Calculated properties

According to HSE06 ΔSCF on r2SCAN geometries, the O atom (of those within 4 Å) whose 1s level changes most at an O vacancy (charge +2) in non-crystalline In-Zn oxide of metal composition In:Zn = 1:3 (remark: not checked against measurements; a learned potential made the glass; some sites include a lasting rearrangement of the glass) has a 1σ width of the O 1s core-level shift (CLS) distribution for 34 sites of 0.39 eV.
According to LAK ΔSCF on r2SCAN geometries, a hydroxyl's O at interstitial H (charge +1) in a-In–Ga–Zn–O with cation ratio In:Ga:Zn = 3:1:2 (remark: a learned potential made the glass; some sites aren't minima in HSE06; some sites include a lasting rearrangement of the glass) has a 1σ width of the O 1s core-level shift (CLS) distribution for 29 sites of 0.38 eV.
At the LAK ΔSCF on r2SCAN geometries level, the O atom (of those within 4 Å) whose 1s level changes most at interstitial H (charge -1) in non-crystalline Ga-Zn oxide of metal composition Ga:Zn = 1:2 (remark: not checked against measurements; a learned potential made the glass; some sites include a lasting rearrangement of the glass; most sites probably have a lower form) shows a 1σ width of the O 1s core-level shift (CLS) distribution for 29 sites of 0.44 eV.
At the r2SCAN ΔSCF level, a hydroxyl's O at interstitial H (charge +1) in amorphous In-Ga-Zn oxide (In:Ga:Zn = 1:1:2) (remark: a learned potential made the glass; some sites include a lasting rearrangement of the glass) shows a 1σ width of the O 1s core-level shift (CLS) distribution for 34 sites of 0.40 eV.
At the r2SCAN ΔSCF level, the O atom (of those within 4 Å) whose 1s level changes most at interstitial H (charge -1) in amorphous In-Ga-Zn oxide (In:Ga:Zn = 1:1:4) (remark: not checked against measurements; a learned potential made the glass; some sites include a lasting rearrangement of the glass; most sites probably have a lower form) shows a 1σ width of the O 1s core-level shift (CLS) distribution for 24 sites of 0.50 eV.
At the LAK ΔSCF on r2SCAN geometries level, the O atom (of those within 4 Å) whose 1s level changes most at an O vacancy holding one H (charge -1; with two electrons trapped on metals) in amorphous InGaZnO₄ with a low mass density of 4.75 g cm⁻³ (remark: not checked against measurements; a learned potential made the glass; most sites may ionize in a larger cell; some sites aren't minima in HSE06; some sites include a lasting rearrangement of the glass; most sites are probably less stable than at charge +1) shows a 1σ width of the O 1s core-level shift (CLS) distribution for 26 sites of 0.39 eV.
At the LAK ΔSCF on r2SCAN geometries level, a hydroxyl's O at interstitial H (charge -1; with two electrons trapped on metals) in non-crystalline In-Zn oxide of metal composition In:Zn = 2:1 (remark: a learned potential made the glass; most sites may ionize in a larger cell; some sites aren't minima in HSE06; most sites include a lasting rearrangement of the glass; most sites are probably less stable than at charge +1) shows a 1σ width of the O 1s core-level shift (CLS) distribution for 33 sites of 0.36 eV.
According to LAK ΔSCF on r2SCAN geometries, the O atom (of those within 4 Å) whose 1s level changes most at interstitial H (charge -1) in non-crystalline In-Ga oxide of metal composition In:Ga = 1:2 (remark: not checked against measurements; a learned potential made the glass; some sites include a lasting rearrangement of the glass; most sites probably have a lower form) has a 1σ width of the O 1s core-level shift (CLS) distribution for 32 sites of 0.53 eV.
According to LAK ΔSCF on r2SCAN geometries, a hydroxyl's O at interstitial H (charge +1) in amorphous In-Ga-Zn oxide (In:Ga:Zn = 1:3:2) (remark: a learned potential made the glass; some sites include a lasting rearrangement of the glass) has a 1σ width of the O 1s core-level shift (CLS) distribution for 35 sites of 0.44 eV.
According to HSE06 ΔSCF on r2SCAN geometries, a hydroxyl's O at an O vacancy holding two H (charge +2) in amorphous form of In₂O₃ (remark: a learned potential made the glass) has a 1σ width of the O 1s core-level shift (CLS) distribution for 7 sites of 0.45 eV.